Q: What does HSE12s give for TiCo2Al5 intermetallic (P2/m)?
A: The calculated bandgap energy is 0.0 eV.

Q: What does HSE06@PBE give for Ge2SeTe (P21/m) (+3.38% shear strain between [100] and [010]) (remark: doubtful: the k-points may have missed a band edge, or a crossing of bands)?
A: The calculated bandgap energy is 0.5 eV.